Calculated properties

At the r²SCAN+rVV10 level, the reaction SnCl2(g) → SnCl2* (addition to dangling bonds; the Sn atom bridges the two sites) at the two atoms of one dimer (bare Si and bare Si) on clean Si(001)-(2×1) surface (2.36 nm² slab cell) (remark: this method missed its lab check on barriers; no saddle was found) shows an activation barrier from the start of the path of 0.00 eV. At the rev-vdW-DF2//r²SCAN+rVV10 level, the reaction C2H4(g) → C2H4* (addition to dangling bonds; one C atom bonds to the bare site) at a bare C atom on diamond (111) face with all other surface sites capped by H atoms (neighbouring C capped by H, 0.88 nm² simulation cell) (remark: r2SCAN+rVV10 missed its lab check on barriers; a barrierless path may exist) shows a forward reaction barrier from the adsorbed state of 0.22 eV, an apparent activation energy (TS relative to the separated reactants) of 0.05 eV, an activation energy for the back reaction of 0.57 eV and an effective energy barrier (largest climb from any state to any later state on the path) of 0.22 eV. At the optB88-vdW//r²SCAN+rVV10 level, the reaction C4H7O* + H2O → butanal + OH* at a full inhibitor layer of butanal (bound by butanal → C4H7O* + ½ H2; 5.9 per nm²) on bare Mo(110) (1.54 nm² cell) (remark: r2SCAN+rVV10 missed its lab check on layers' densities and losses; a higher saddle may lie on the way; the reference surface relaxed to a lower form) shows a transition-state energy relative to the adsorbed state of 0.67 eV and an apparent barrier (transition state vs. separated reactants) of 0.53 eV. According to r²SCAN+rVV10, the reaction MoCl5 → MoCl4* + Cl* on bare TiC(100) slab (lateral cell area: 1.21 nm²) (remark: this method missed its lab check on barriers) has a transition-state energy relative to the adsorbed state of 1.05 eV and an apparent barrier (transition state vs. separated reactants) of -3.32 eV. According to r²SCAN+rVV10, the reaction Al-O + HF → Al-F + H-O of one molecule with one Al-O bond in amorphous-phase Al2O3 (bond with the minimum transition-state energy among those sampled) (remark: barely checked against measurements; a learned potential made the glass; probably about 0.2 eV too low, to judge by coupled cluster on molecules; the search is unsure in glasses with a metal; the molecule may have easier ways to react; includes the molecule's move from another atom, where it may react more easily) has a reaction barrier measured from the molecule's most stable state beside the bond of 0.05 eV. At the r²SCAN+rVV10 level, the etch step *NbOCl + *Cl → NbOCl2(g) (the Nb is an adatom, and takes Cl from the terrace) on Nb(110) whose terrace holds 3.3 Cl atoms per nm² (lateral cell area of 1.23 nm²) (remark: not checked against measurements) shows an energy barrier of 0.57 eV and an ETS − E_intermediate for the reverse step of 0.22 eV. According to HSE06-D3(BJ)//r²SCAN+rVV10 with a CCSD(T) cluster correction, the etch step (*O)3SiH + HF(g) + NH3(g) → (*O)2SiHF + *OH + NH3(g) (HF breaking the Si-O back bond, with NH3 as the proton's relay) on α-cristobalite SiO2(101) with 4.9 Si-H per nm² (periodic slab with a lateral area of 1.63 nm²) (remark: r2SCAN+rVV10 missed its lab check on barriers; a higher saddle may lie on the way; the saddle covers only a later part of the step) has a ΔE‡ relative to the adsorbed reactants of 0.63 eV and an E(TS) − E(separated reactants) of -0.17 eV. According to HSE06-D3(BJ)//r²SCAN+rVV10, the reaction N-H* + Si(nPr)(OMe)3 → N-Si(nPr)(OMe)2* + MeOH (Si(nPr)(OMe)3 = trimethoxy(propyl)silane) on AlN(0001), with NH2 on three in four of the top Al atoms and NH3 on the rest (1.00 nm² cell) (remark: r2SCAN+rVV10 missed its lab check on barriers; a higher saddle may lie on the way; the polar slab has an unscreened field) has a transition-state energy relative to the adsorbed state of 1.64 eV and an apparent barrier (transition state vs. separated reactants) of 0.83 eV. At the ωB97M-V//r²SCAN+rVV10 with a CCSD(T) cluster correction level, the etch step (*N)2SiF2 + NH3(g) → (*N)SiF2(NH2) + *NH (NH3 breaking the Si-N back bond; once the site has reacted with 1 HF; the site also has a dative bond to *NH2) on (0001) surface of β-Si3N4 with 6.0 NH2 nm⁻² and 6.0 NH nm⁻² (lateral cell area of 1.50 nm²) (remark: r2SCAN+rVV10 missed its lab check on barriers) shows an intrinsic barrier from the adsorbed state of 1.56 eV and an energy of the transition state relative to the isolated reactants of 1.15 eV. At the rev-vdW-DF2//r²SCAN+rVV10 level, the reaction iPrOH → C3H7O* + H* (by C-H scission; iPrOH = isopropanol) on bare W(110) (1.13 nm² cell) (remark: r2SCAN+rVV10 missed its lab check on barriers; a lower path may exist) shows a transition-state energy relative to the adsorbed state of 0.67 eV and an apparent barrier (transition state vs. separated reactants) of -0.36 eV. According to r²SCAN+rVV10, the reaction MoOCl4 → MoOCl3* + Cl* at a full inhibitor layer of butylphosphonic acid (bound by BuPO3H2 → PC4H10O3* + ½ H2; 5.6 per nm²) on bare TiN(100) slab (lateral cell area: 1.78 nm²) (remark: not checked against measurements; a surface atom is drawn up, over an unknown barrier; from a constrained structure, not a true saddle; its electronic state is in doubt; the adsorbed precursor is ionized, so this holds only at about one per cell) has a transition-state energy relative to the adsorbed state of 6.04 eV. At the r²SCAN+rVV10 level, the etch step (*Ge)3GeH + HF(g) + H2O(g) → (*Ge)3GeF + H2(g) + H2O(g) (HF replacing H, with H2O as the proton's relay) on Ge(111) surface with each topmost Ge atom bonded to one H atom (periodic slab with a lateral area of 1.25 nm²) (remark: this method missed its lab check on barriers) shows a ΔE‡ relative to the adsorbed reactants of 1.36 eV, an E(TS) − E(separated reactants) of 0.65 eV and a reverse activation barrier with respect to the adsorbed final state of 1.40 eV. According to optB88-vdW//r²SCAN+rVV10, the reaction MoO2(acac)2 → MoO2(acac)* + acac* (MoO2(acac)2 = bis(acetylacetonato)dioxomolybdenum) on amorphous TiO2 with 4.1 OH per nm² (1.46 nm² cell) (remark: r2SCAN+rVV10 missed its lab check on barriers; a higher saddle may lie on the way; a lower, reacted state exists; an unconfirmed saddle; one patch of a glass that a learned potential made) has a transition-state energy relative to the adsorbed state of 0.71 eV. According to r²SCAN on r²SCAN+rVV10 geometries, the reaction Si-H + H2O → Si-OH + H2 of one molecule with one Si-H bond in hydrogenated amorphous silicon carbide (a-SiC:H, 42 at.% H, Si40C44H60 cell) (bond with the minimum transition-state energy among those sampled) (remark: barely checked against measurements; the glass is a bond-switching model; probably about 0.2 eV too low, to judge by coupled cluster on molecules) has a reaction barrier measured from the molecule's most stable state beside the bond of 1.44 eV. At the r²SCAN+rVV10 level, the reaction Si-H* + Zr(NMe2)4 → Si-Zr(NMe2)3* + HNMe2 (ligand exchange on a hydrogen-ended surface) on Si0.5Ge0.5(100)-(2×1):H surface (one H per dimer atom) (1.22 nm² slab cell) (remark: not checked against measurements; a lower path may exist; one random arrangement of the alloy) shows a forward reaction barrier from the adsorbed state of 0.49 eV, an apparent activation energy (TS relative to the separated reactants) of -0.20 eV, an Eb,rev referenced to the adsorbed products of 0.42 eV and an energetic span δE, max(Ej − Ei) with state j after state i, desorption included of 0.49 eV. At the rev-vdW-DF2//r²SCAN+rVV10 level, the reaction SiH2Cl2(g) → SiHCl2* + H* (dissociative adsorption; SiHCl2 goes to the C atom and H to the Si atom) at the two atoms of one dimer (bare Si and bare C) on clean Si(001)-(2×1) surface (2.36 nm² slab cell) (remark: r2SCAN+rVV10 missed its lab check on barriers) shows a forward reaction barrier from the adsorbed state of 0.30 eV, an apparent activation energy (TS relative to the separated reactants) of -0.22 eV, an activation energy for the back reaction of 2.21 eV and an effective energy barrier (largest climb from any state to any later state on the path) of 0.30 eV. According to r²SCAN+rVV10, the etch step CCl4(g) → CCl3 (on 2 Co) + Cl (on 3 Co), where the CCl3 is held only through its Cl, with no bond from its C to the surface (CCl4 breaking its C-Cl bond) on bare Co(0001) (0.84 nm² cell) (remark: not checked against measurements; no saddle was found; the barrier from the intact adsorbed state is unknown) has an activation barrier relative to the initial state of 0.00 eV. At the rev-vdW-DF2//r²SCAN+rVV10 level, the reaction Sn (adatom) + Ge (top layer) → Sn (top layer) + Ge (adatom) (an adatom's exchange into the top layer) on clean Ge(001)-(2×1) surface (2.56 nm² slab cell) (remark: not checked against measurements; its electronic state is in doubt) shows an activation energy Ea of 0.60 eV and an activation energy for the back reaction of 0.34 eV. According to ωB97M-V//r²SCAN+rVV10, the reaction Mo(CO)6 → Mo(CO)5* + CO on amorphous InGaZnO4 film surface with an areal OH density of 6.9/nm² (lateral cell area: 1.16 nm²) (remark: r2SCAN+rVV10 missed its lab check on barriers; one patch of a glass that a learned potential made; the slab has a lower form) has a transition-state energy relative to the adsorbed state of 1.13 eV and an apparent barrier (transition state vs. separated reactants) of 0.36 eV. According to RPBE//r²SCAN+rVV10, the reaction Sn (second layer) + Si (top layer) → Sn (top layer) + Si (second layer) (direct exchange between the top two layers; the two bonded atoms swap places directly, with no adatom or vacancy to help) on H-covered Si(001)-2×1, strained by −1.5% in its plane (2.29 nm² cell) (remark: not checked against measurements) has an activation energy Ea of 2.53 eV and an activation energy for the back reaction of 2.59 eV. According to rev-vdW-DF2//r²SCAN+rVV10, the reaction Sn (second layer) + Ge (top layer) → Sn (top layer) + Ge (second layer) (direct exchange between the top two layers; the two bonded atoms swap places directly, with no adatom or vacancy to help) on clean Si(001)-2x1, Ge top layer (2.36 nm² slab cell) (remark: not checked against measurements; a bare dimer is flat rather than buckled in some state; its electronic state is in doubt) has an activation energy Ea of 0.90 eV, an activation energy for the back reaction of 1.14 eV and an effective energy barrier (largest climb from any state to any later state on the path) of 0.99 eV. According to RPBE//r²SCAN+rVV10, the reaction Ga (adatom) + Si (top layer) → Ga (top layer) + Si (adatom) (an adatom's exchange into the top layer) on clean Si(001)-2×1 at an in-plane strain of +1.5% (2.44 nm² slab cell) (remark: not checked against measurements; a bare dimer is flat rather than buckled in some state; its electronic state is in doubt; on this stretched face a flat dimer may be lower) has an activation energy Ea of 1.45 eV, an activation energy for the back reaction of 0.90 eV and an effective energy barrier (largest climb from any state to any later state on the path) of 1.47 eV. According to RPBE//r²SCAN+rVV10, the reaction Cl* + H* → HCl(g) (recombinative desorption) at the two atoms of one dimer (Si-Cl and Si-H) on otherwise clean Si(001)-2×1, with one Sb atom in the nearest like top site that isn't bonded to the site (2.36 nm² cell) (remark: r2SCAN+rVV10 missed its lab check on barriers; the saddle may be that of another motion) has an activation energy Ea of 2.43 eV, an Eb,rev referenced to the adsorbed products of 0.00 eV and an energetic span δE, max(Ej − Ei) with state j after state i, desorption included of 2.43 eV. At the ωB97M-V//r²SCAN+rVV10 level, the ligand transfer F* + SiCl4 → Cl* + SiFCl3, which hands Cl to a top Zr atom (originally bonded to 5 F and 3 O) on fluorinated monoclinic ZrO2(-111), with 18.0 F per nm² (1.33 nm² cell) (remark: r2SCAN+rVV10 missed its lab check on barriers; a higher saddle may lie on the way; the starting site has a lower form; the surface is metastable, as it has a lower form) shows an intrinsic barrier from the adsorbed state of 0.83 eV, an energy of the transition state relative to the isolated reactants of 0.34 eV and a reverse barrier height referenced to the adsorbed products of 0.50 eV.